B3LYP-D4/C-PCM predicts that the first intermediate in the aqueous cleavage of the Si-Si bond of SiH2(OH)-SiH3 (a cluster model of silicon) by OH⁻ with N(CH3)4⁺ (3 further explicit waters, etchant at 1 mol/L, its parts already together, associative path; at this point: adduct) has a length of the Si–Si bond to the leaving group of 2.365 Å.

B3LYP-D4/C-PCM gives the first intermediate in the aqueous cleavage of the Si-Si bond of SiF-Si at a corner of a ten-atom cage cut from silicon and capped with H, as on a (111) face (a cluster model of silicon) by NH2O⁻ (3 further explicit waters, etchant at 1 mol/L, associative path; at this point: adduct) a length of the Si–Si bond to the leaving group of 2.482 Å, a new Si–O bond length of 1.741 Å and a bond angle between the newly attached and departing groups of 82 °.